Calculated properties

LAK on r2SCAN geometries predicts that a Zn atom (bonded to 4 O; 3.80 Å from the defect) at interstitial H (charge -1; as H on metal; nearest metals Ga at 1.6 Å, Zn at 2.0 Å, Zn at 2.1 Å, Zn at 3.2 Å and Zn at 3.3 Å) in amorphous multicomponent oxide with In, Ga and Zn cations in a mole ratio of 1:3:6 (remark: such values missed their lab check; a learned potential made the glass; usually not the lowest form at this charge) has an electric quadrupole interaction constant C_Q(⁶⁷Zn) of 16.8 MHz.

r2SCAN with semicore states predicts that a Zn atom (bonded to 4 O at 1.98 to 2.05 Å) in a-In-Zn-O (cation ratio In:Zn = 2:1) (quenched structure 2, no defects) (remark: such values missed their lab check; a learned potential made the glass) has an electric quadrupole interaction constant C_Q(⁶⁷Zn) of -15.1 MHz.